Computed values

[perturbation theory (r2SCAN)] ordered GeTe0.75S0.25 [R-3m], temperature: 600, bands: hse06, carriers: holes, doping: 19: ε_inf specified in the AMSET settings = 19.5
[perturbation theory (r2SCAN+U)] AuCuO2 [P2_1/c], temperature: 600, bands: hse06, carriers: electrons, doping: 19: ε_inf specified in the AMSET settings = 11.2
[perturbation theory (r2SCAN)] Au2Ag2SiSe4 [C2], temperature: 900, bands: hse06, carriers: holes, doping: 19: ε_inf specified in the AMSET settings = 8.7
[perturbation theory (r2SCAN)] RhBiSe [Pbca], temperature: 600, bands: hse06, carriers: electrons, doping: 19: ε_inf specified in the AMSET settings = 27.2
[perturbation theory (r2SCAN)] MgCu2GeTe4 [I-42m], temperature: 900, bands: hse06, carriers: holes, doping: 19: ε_inf specified in the AMSET settings = 12.6
[perturbation theory (r2SCAN)] ThSrN2 [R-3m], temperature: 600, bands: hse06, carriers: holes, doping: 19: ε_inf specified in the AMSET settings = 6.9
[perturbation theory (r2SCAN)] GaPSe4 [P-42c]: ε_inf specified in the AMSET settings = 5.9
[r2SCAN] HfMgN2 [R-3m], temperature: 300, carriers: holes, doping: 19: ε_inf specified in the AMSET settings = 7.2